Calculated properties

At the DFT (PBEsol) level, vesignieite (BaH2Cu3V2O10) (C2/m) ((010) biaxial strain, ε_∥ = +2%, ε_⊥ = 0) shows an average nearest-neighbor distance of 1.643 angstrom, a distance from copper to the closest atom in its first coordination shell of 1.908 angstrom and a longest center-to-vertex distance in the Cu coordination polyhedron of 1.990 angstrom.